Within LAK on r2SCAN geometries, an In atom (bonded to 6 O; 2.71 Å from the defect) at interstitial H (charge -1; as H on metal; nearest metals Ga at 1.6 Å, Ga at 2.6 Å, In at 2.7 Å, Zn at 2.9 Å and Ga at 3.0 Å) in InGaZnO₄ in the amorphous phase (remark: such values missed their lab check, which had only other elements; a learned potential made the glass; usually not the lowest form at this charge) is found to have a quadrupole coupling C_Q of ¹¹⁵In of 181 MHz.